Computed values

| Crystal | Space group | Case | Method | Density of electronic states g(E) within roughly 0.4 eV on either side of the Fermi level [states/eV per atom] | Highest spin moment of any atom [μ_B] | Average in-plane stress (tensile positive) [GPa] |
|---|---|---|---|---|---|---|
| LaFe₃Si₂ | P6/mmm, #191 | +2.4% biaxial strain in the (0001) plane, other dimensions held | PBE | 0.977 | 1.729 | 5.963 |